Simulation summary

ordered Sc₀.₁₂₅Al₀.₈₇₅N [#8], substitutional boron on the nitrogen site, ordered alloy, Wyckoff position 2a, coordinated by 4 Al at an average distance of 1.94 Å by r2SCAN with HSE06 band edges (remark: a further charge may be stable) => highest stable charge q 4 e, lowest stable charge state q -2 e
zinc telluride [#216], substitutional yttrium on the zinc site by DD-RSH-CAM (remark: the carriers may be the host's own; this method missed its lab check) => highest stable charge q 1 e